Calculated properties

[LDA] YPd₂ in Fd3̄m: calculated band gap = 0.0 eV
[PET-OMat-S (machine-learned potential)] Ba₂RuFeO₆ in Fm3̄m, [111] axis strained uniaxially by +1.5%: energy relative to the unstrained structure = 2.151 meV per atom, σ (uniaxial, tension positive) = 3.399 GPa
[rev-vdW-DF2] MgO in Fm-3m: mass density = 3.558 g/cc, mean NN distance = 2.111 Å, cell parameter a = 4.222 Å, avg. NN distance at the Mg site (4 neighbors) = 2.111 Å; vs measured: density = 3.5 g/cm³ (periclase), a = 4.211 Å (periclase, powder, from nitrate calcined at 700 C, 90 nm crystallites)
[PBEsol] Cu₆Fe₂SnS₈ in P4̄m2 (remark: not the ground state): density of states within about 0.4 eV of the Fermi energy = 0.460 states/eV per atom, spin polarisation of the electronic states near the Fermi level = 21.66 %, highest spin moment of any atom = 2.169 Bohr magnetons